Calculated properties

Q: What does r²SCAN-L give for Bi1 Ca2 Cu2 Sb1 in P-4m2, tetragonal (2 + 2 superlattice)?
A: The N(E) within ~0.4 eV of E_F is 0.058 states/eV per atom.